Calculated properties

Within hybrid DFT (HSE06), (SF$_{3}$)(BF$_{4}$) (P6$_{3}$mc) is found to have a computed bandgap energy of 7.93 eV. Within hybrid DFT (HSE06), TlAlGeO$_{4}$ (Pna2$_{1}$) is found to have a formation energy from the elements of -2.04 eV per atom. Within r2SCAN+rVV10, CrSbSe$_{4}$ (C2/m) is found to have a mean atomic volume of 24.0 Å^3/atom. CdBi4 (R-3m) was studied in r2SCAN+rVV10, where its mean atomic volume equals 32.1 Å^3/atom. Mg$_{2}$As$_{2}$Te$_{2}$S$_{3}$ (P$\bar{3}$m1) was studied in r2SCAN+rVV10, where its mass per unit volume equals 4.56 g/cm³, its ΔE vs. competing phases equals 63 meV atom⁻¹ and its crystal binding energy relative to isolated atoms equals 3.40 eV per atom. Within DFT (r2SCAN), La$_{3}$IrBe$_{3}$B$_{2}$ (P$\bar{6}$2m) is found to have a mass per unit volume of 6.93 g/cm³, a ΔE vs. competing phases of 299 meV atom⁻¹, a crystal binding energy relative to isolated atoms of 4.90 eV per atom and a Fermi-level density of states of 0.51 per eV per atom. Ni$_{11}$O$_{18}$ (C2/m) was studied in r2SCAN+U, where its mass per unit volume equals 5.22 g/cm³ and its ΔE vs. competing phases equals 100 meV atom⁻¹. Within HSE06+D3, CsTiNbO$_{5}$ (Pnma) is found to have a magnetization M of 0.00 Bohr magnetons per atom.